Q: What does HSE06 hybrid DFT give for TiVSTe3 (P3m1)?
A: The density of states within about 0.2 eV of the Fermi energy is 0.268 states/eV per atom, the spin polarisation near the Fermi level is 30.78 % and the maximum local spin moment is 1.813 μB.

Task: estimate the WC result for Al2Pu (Fd-3m) (remark: not the ground state).
Answer: density of states within about 0.2 eV of the Fermi energy 1.890 states/eV per atom, spin polarisation near the Fermi level 75.48 % and maximum local spin moment 4.962 μB

Task: estimate the DFT-LDA result for SnCd3SeTe3 (R3m).
Answer: density of states within about 0.2 eV of the Fermi energy 0.208 states/eV per atom

Task: estimate the r2SCAN meta-GGA result for Co2Pt (P-3m1) (+2% biaxial strain in the (0001) plane).
Answer: density of states within about 0.2 eV of the Fermi energy 0.756 states/eV per atom, average band velocity magnitude at EF 4.201 10⁵ m/s, spin polarisation near the Fermi level -60.36 % and maximum local spin moment 2.088 μB

Q: What does HSEsol give for WMoHfN3 (Imm2)?
A: The density of states within about 0.2 eV of the Fermi energy is 0.385 states/eV per atom.

Q: What does r2SCAN meta-GGA give for TaPdF6 (Fm-3m) (4 GPa) (remark: doubtful: the average over energy may be far from the value at the Fermi level itself, and can even change the other way)?
A: The density of states within about 0.2 eV of the Fermi energy is 0.980 states/eV per atom.

Task: estimate the r2SCAN meta-GGA result for Ga2Ni2Sr (I4/mmm) (lattice parameters set to SrNi2Si2 values).
Answer: density of states within about 0.2 eV of the Fermi energy 0.686 states/eV per atom

Q: What does SCAN+rVV10 give for AlB4Sb3As2 (R3m)?
A: The density of states within about 0.2 eV of the Fermi energy is 0.178 states/eV per atom.

Task: estimate the WC result for NiSc4 (I4/m).
Answer: density of states within about 0.2 eV of the Fermi energy 1.314 states/eV per atom

Q: What does rSCAN give for SnInAg (F-43m)?
A: The density of states within about 0.2 eV of the Fermi energy is 0.338 states/eV per atom and the average band velocity magnitude at EF is 9.474 10⁵ m/s.

Task: estimate the DFT (PBEsol) result for RhAl2Cu2 (P4/m) (-1% biaxial strain in the (001) plane).
Answer: density of states within about 0.2 eV of the Fermi energy 0.417 states/eV per atom

Q: What does DFT (PBEsol) give for Hg2STe (R3m)?
A: The density of states within about 0.2 eV of the Fermi energy is 0.085 states/eV per atom.

Task: estimate the DFT (PBEsol) result for PdFe5Mn2 (P4mm).
Answer: density of states within about 0.2 eV of the Fermi energy 1.133 states/eV per atom, spin polarisation near the Fermi level 17.64 % and maximum local spin moment 2.848 μB

Q: What does r2SCAN meta-GGA give for Cu2Mo2Nb3 (R3m) (4.5 GPa) (remark: doubtful: the average over energy may be far from the value at the Fermi level itself, and can even change the other way)?
A: The density of states within about 0.2 eV of the Fermi energy is 1.016 states/eV per atom.

Q: What does DFT (PBEsol) give for Mn4C2PSe (P-6m2)?
A: The density of states within about 0.2 eV of the Fermi energy is 0.599 states/eV per atom, the spin polarisation near the Fermi level is -26.35 %, the GH is 53.03 GPa, the Hill-averaged Young's modulus is 146.1 GPa, the stiffness matrix element C11 is 327.9 GPa and the stiffness matrix element C12 is 125.8 GPa.

Task: estimate the rMS-RPBEl result for TaSeS (R-3m).
Answer: density of states within about 0.2 eV of the Fermi energy 0.547 states/eV per atom

Q: What does HSE06 hybrid DFT give for IrCoW2Si2 (R-3m)?
A: The density of states within about 0.2 eV of the Fermi energy is 0.460 states/eV per atom.

Task: estimate the PBEsol+SOC result for AgRh3Ir2 (P3m1).
Answer: density of states within about 0.2 eV of the Fermi energy 1.264 states/eV per atom

Q: What does DFT (PBEsol) give for AlGa3Pt4Sr2 (P-4m2) (uniaxial [001] strain of +2%, laterally clamped)?
A: The density of states within about 0.2 eV of the Fermi energy is 0.467 states/eV per atom, the total energy per atom referenced to zero strain is 3.340 meV/atom and the σ (uniaxial, tension positive) is 2.906 GPa.

Task: estimate the vdW-DF result for AgPt6Zr (P4/mmm) (+2.4% isotropic strain within the (001) plane).
Answer: density of states within about 0.2 eV of the Fermi energy 0.941 states/eV per atom

Q: What does AM05 give for CrNb3 (Immm)?
A: The density of states within about 0.2 eV of the Fermi energy is 1.083 states/eV per atom and the average band velocity magnitude at EF is 4.015 10⁵ m/s.

Task: estimate the HSEsol result for EuMg2Ge2 (I4/mmm).
Answer: density of states within about 0.2 eV of the Fermi energy 0.285 states/eV per atom, spin polarisation near the Fermi level 30.38 % and maximum local spin moment 6.727 μB

Task: estimate the DFT (PBEsol) result for Pb2TiLiO6 (R3) (ε_[1-100] = +3%, uniaxial).
Answer: density of states within about 0.2 eV of the Fermi energy 0.282 states/eV per atom, total energy per atom referenced to zero strain 4.463 meV/atom and σ (uniaxial, tension positive) 3.957 GPa

Task: estimate the WC result for Au5Si (C2/m).
Answer: density of states within about 0.2 eV of the Fermi energy 0.275 states/eV per atom

Task: estimate the DFT (PBEsol) result for CoRuSc4 (P4/mmm) (+1% isotropic strain within the (001) plane).
Answer: density of states within about 0.2 eV of the Fermi energy 0.732 states/eV per atom, spin polarisation near the Fermi level -2.41 %, maximum local spin moment 0.701 μB, total energy per atom referenced to zero strain 2.065 meV/atom and average of the two in-plane principal stresses (tension taken as positive) 1.681 GPa

Q: What does DFT (PBEsol) give for Rh5VNb4 (P4/mmm)?
A: The density of states within about 0.2 eV of the Fermi energy is 0.895 states/eV per atom.

Task: estimate the optPBE-vdW result for FeCoPt5 (R3m).
Answer: density of states within about 0.2 eV of the Fermi energy 1.027 states/eV per atom, spin polarisation near the Fermi level -20.72 % and maximum local spin moment 2.888 μB

Task: estimate the BEEF-vdW result for AgPd4W (Pmmm).
Answer: density of states within about 0.2 eV of the Fermi energy 0.545 states/eV per atom

Task: estimate the v2-sregTM result for PdZr2Si2 (Immm) (3 GPa).
Answer: density of states within about 0.2 eV of the Fermi energy 0.603 states/eV per atom

Q: What does PBEsol+SOC give for AgCo (R-3m) (8 GPa)?
A: The density of states within about 0.2 eV of the Fermi energy is 1.133 states/eV per atom, the maximum local spin moment is 1.690 μB and the highest atom-resolved orbital moment mL in absolute value is 0.084 μB.

Q: What does r²SCAN-L give for Nb4CrFe3 (P4/mmm)?
A: The density of states within about 0.2 eV of the Fermi energy is 0.799 states/eV per atom, the spin polarisation near the Fermi level is 52.26 % and the maximum local spin moment is 1.351 μB.

Task: estimate the vdW-DF2 result for Pd2Ag2Ba2Sb3 (I-4m2).
Answer: density of states within about 0.2 eV of the Fermi energy 0.217 states/eV per atom